compound, space group, theory, average interlayer distance d [Å]
monoclinic Sn₄SeS₃, Pm, rev-vdW-DF2, 11.38
monoclinic TaInS₂Se₂, Pm, PBE+D3(BJ), 5.820
monoclinic HfSSe, C2/m, r²SCAN+D3(BJ), 6.092
monoclinic magnesium zinc chloride MgZnCl₄, C2/m, PBE+D3(BJ), 5.868
monoclinic SbBr₃, C2/m, PBE+D3(BJ), 6.408
monoclinic ReWS₂Te₂, Pm, PBE+D3(BJ), 6.858
monoclinic zirconium titanium telluride ZrTiTe₄, P2/m, PBE+D3(BJ), 6.444
monoclinic Hf₃S₄Se₂, C2/m, PBE+D3(BJ), 5.902